Simulation summary

Task: estimate the HISS result for S-decorated O vacancy near the interface of amorphous HfO₂ on amorphous In₂O₃ (6.5 Å into the amorphous In2O3 from interface 1) (remark: one site in one model; a lower structure may be missing; not checked against measurements).
Answer: ΔEr of passivation with orthorhombic S₈ as source (ΔEr < 0 exothermic), EF = midgap of a-In₂O₃ 0.14 eV and energy of the passivation reaction with H₂S that releases H₂ (negative = exothermic), EF at midgap of amorphous In₂O₃ 0.64 eV